DFT results

## hydroxylated monoclinic HfO2 (-111) with terminal and bridging OH densities of 2.3 and 2.3 nm⁻², after substitution of F for OH at 4.6 nm⁻², one impact of a neutral 50 eV Ar atom, impinging along the normal, aimed 0.1 Å from the highest Hf, with the line 1.88 Å from an F atom 0.6 Å over the top and 0.10 Å from an Hf atom 0.4 Å under the top, surface at 0 K, at maximum projectile force
PBEsol on r2SCAN geometries results
remark: not checked against measurements; the pseudopotentials make the closest collision's repulsion too high; one trajectory, not a mean
E_pot relative to the resting slab plus the isolated projectile: 40.45 eV